| Formula | Symmetry | System | Theory | Theoretical bandgap energy [eV] | observed |
|---|---|---|---|---|---|
| wurtzite AlN | P63mc | (10-10) surface, 13.5 Å film | HSE06+D3(BJ) | 3.9 | bulk AlN (2H, P63mc): band gap = 6.2 eV (direct) |
| RuNi3 | Pmmn | (001) surface, 8.6 Å film | DFT (PBE) | 0.0 | - |
| CoAgCu3 | Imm2 | (010) surface plane, 5.5 Å thick layer | DFT (PBE) | 0.0 | - |
| Ir3Te5Se | Cm | - | r2SCAN meta-GGA | 0.0 | - |